[r2SCAN-D4//ωB97X-D3(BJ)] gaseous MoO2(NH2)(iPr-amd), name: amido(N,N'-diisopropylacetamidinato)dioxomolybdenum (remark: not checked against measurements): vertical ionization energy = 7.65 eV, adiabatic ionization energy = 7.41 eV, vertical electron affinity = 0.13 eV, adiabatic electron affinity = 0.88 eV, anion vertical detachment energy = 1.69 eV
[B2GP-PLYP-D3(BJ)//ωB97X-D3(BJ)] gaseous MgH(NiPr2), name: (diisopropylamido)hydridomagnesium (remark: not checked against measurements): vertical ionization energy = 7.28 eV, adiabatic ionization energy = 6.99 eV
[r2SCAN-D4//ωB97X-D3(BJ)] gaseous Mg(OH)(hfac), name: (hexafluoroacetylacetonato)(hydroxo)magnesium (remark: not checked against measurements): vertical ionization energy = 9.54 eV, adiabatic ionization energy = 9.53 eV, vertical electron affinity = 1.44 eV, adiabatic electron affinity = 2.06 eV, anion vertical detachment energy = 2.41 eV
[r2SCAN-D4//ωB97X-D3(BJ)] gaseous Sb(OH)(OiPr)2, name: hydroxodiisopropoxoantimony (remark: not checked against measurements): vertical ionization energy = 8.93 eV, adiabatic ionization energy = 8.64 eV, adiabatic electron affinity = 0.49 eV, anion vertical detachment energy = 1.92 eV
[B2GP-PLYP-D3(BJ)//ωB97X-D3(BJ)] gaseous Ti(OtBu), name: (tert-butoxo)titanium (remark: not checked against measurements; a ground state's spin is unsure; spin-contaminated; this method's vertical and adiabatic electronic energies are in an impossible order, so at least one is poor): vertical ionization energy = 5.85 eV, adiabatic ionization energy (the cation is rearranged) = 6.00 eV
[r2SCAN-D4//ωB97X-D3(BJ)] gaseous MoF5(hmds), name: (bis(trimethylsilyl)amido)pentafluoromolybdenum (remark: not checked against measurements): vertical ionization energy = 9.52 eV, vertical electron affinity = 2.40 eV, adiabatic electron affinity = 3.15 eV, anion vertical detachment energy = 3.48 eV
[B2GP-PLYP-D3(BJ)//ωB97X-D3(BJ)] gaseous Cr(C2Me2)(CO)4, name: (2-butyne)tetracarbonylchromium (remark: not checked against measurements): vertical ionization energy = 8.20 eV, adiabatic ionization energy = 8.15 eV
[ωB97M-V//ωB97X-D3(BJ)] gaseous YCp2(SiH3), name: bis(cyclopentadienyl)(silyl)yttrium (remark: not checked against measurements): vertical ionization energy = 7.71 eV, adiabatic ionization energy (the cation is rearranged) = 7.02 eV, vertical electron affinity = 0.35 eV, adiabatic electron affinity = 0.51 eV, anion vertical detachment energy = 0.56 eV
[ωB97M-V//ωB97X-D3(BJ)] gaseous Ta(CH2SiMe3)Cl4, name: tetrachloro(trimethylsilylmethyl)tantalum (remark: not checked against measurements): vertical ionization energy = 10.26 eV, vertical electron affinity = 2.04 eV, adiabatic electron affinity = 2.34 eV, anion vertical detachment energy = 2.64 eV
[ωB97M-V//ωB97X-D3(BJ)] gaseous SbCl2(OSiMe3), name: dichloro(trimethylsiloxo)antimony (remark: not checked against measurements): vertical ionization energy = 10.20 eV, adiabatic ionization energy = 9.20 eV, adiabatic electron affinity = 1.60 eV, anion vertical detachment energy = 3.31 eV
[PBE0-D3(BJ)//ωB97X-D3(BJ)] gaseous Co(EtCp)(OH), name: (ethylcyclopentadienyl)(hydroxo)cobalt (remark: not checked against measurements): vertical ionization energy = 7.89 eV, vertical electron affinity = 0.67 eV, adiabatic electron affinity = 0.89 eV, anion vertical detachment energy = 0.97 eV
[B2GP-PLYP-D3(BJ)//ωB97X-D3(BJ)] gaseous ScCl3(thf), name: trichloro(tetrahydrofuran)scandium (remark: not checked against measurements): vertical ionization energy = 10.77 eV, adiabatic ionization energy = 9.79 eV, adiabatic electron affinity = 0.33 eV, anion vertical detachment energy = 1.14 eV
[CCSD(T)//ωB97X-D3(BJ)] gaseous GeMe2(NMe2), name: (dimethylamido)dimethylgermanium (remark: not checked against measurements): vertical ionization energy = 6.55 eV, adiabatic ionization energy = 5.66 eV, vertical electron affinity = 0.66 eV, adiabatic electron affinity = 1.34 eV, anion vertical detachment energy = 2.15 eV
[r2SCAN-D4//ωB97X-D3(BJ)] gaseous SbCl2(OiPr), name: dichloro(isopropoxo)antimony (remark: not checked against measurements): vertical ionization energy = 9.81 eV, adiabatic electron affinity = 1.54 eV, anion vertical detachment energy = 3.18 eV
[CCSD(T)//ωB97X-D3(BJ)] gaseous HfCl2(OMe)2, name: dichlorodimethoxohafnium (remark: not checked against measurements): vertical ionization energy = 10.86 eV, adiabatic ionization energy = 10.25 eV, adiabatic electron affinity = 0.13 eV, anion vertical detachment energy = 1.87 eV
[ωB97M-V//ωB97X-D3(BJ)] gaseous BMe2(tBu), name: (tert-butyl)dimethylborane: vertical ionization energy = 9.72 eV, adiabatic ionization energy = 8.70 eV
[ωB97M-V//ωB97X-D3(BJ)] gaseous Nb(tBu)Cl4, name: (tert-butyl)tetrachloroniobium (remark: not checked against measurements): vertical ionization energy = 9.75 eV, adiabatic ionization energy (the cation is in loosely held pieces) = 7.35 eV, vertical electron affinity = 2.57 eV, adiabatic electron affinity = 2.96 eV, anion vertical detachment energy = 3.17 eV
[ωB97M-V//ωB97X-D3(BJ)] gaseous LaCl3(PMe3), name: trichloro(trimethylphosphine)lanthanum (remark: not checked against measurements): vertical ionization energy = 9.66 eV, adiabatic ionization energy = 8.25 eV, vertical electron affinity = 0.14 eV, adiabatic electron affinity = 0.67 eV, anion vertical detachment energy = 1.07 eV
[CCSD(T)//ωB97X-D3(BJ)] gaseous BMe2(acac), name: (acetylacetonato)dimethylborane (remark: not checked against measurements): vertical ionization energy = 8.79 eV, adiabatic ionization energy = 8.11 eV, vertical electron affinity = 0.20 eV, adiabatic electron affinity = 0.62 eV, anion vertical detachment energy = 0.83 eV
[r2SCAN-D4//ωB97X-D3(BJ)] gaseous SiCl3(hfac), name: trichloro(hexafluoroacetylacetonato)silane (remark: not checked against measurements): vertical ionization energy = 10.10 eV, adiabatic ionization energy = 9.75 eV, vertical electron affinity = 1.53 eV, adiabatic electron affinity = 3.01 eV, anion vertical detachment energy = 3.66 eV
[CCSD(T)//ωB97X-D3(BJ)] gaseous MoCl4Br, name: bromotetrachloromolybdenum (remark: not checked against measurements; a large triples correction): vertical ionization energy = 9.06 eV
[r2SCAN-D4//ωB97X-D3(BJ)] gaseous AsH2(hmds), name: (bis(trimethylsilyl)amino)arsine (remark: not checked against measurements): vertical ionization energy = 8.14 eV, adiabatic ionization energy = 7.50 eV, adiabatic electron affinity (the anion is in loosely held pieces) = 0.31 eV, anion vertical detachment energy (the anion is in loosely held pieces) = 2.10 eV
[CCSD(T)//ωB97X-D3(BJ)] gaseous Ga(MeCp)Me, name: methyl(methylcyclopentadienyl)gallium (remark: not checked against measurements): vertical ionization energy = 6.67 eV, adiabatic ionization energy = 5.25 eV, vertical electron affinity = 0.85 eV, adiabatic electron affinity (the anion is rearranged) = 1.65 eV, anion vertical detachment energy (the anion is rearranged) = 2.40 eV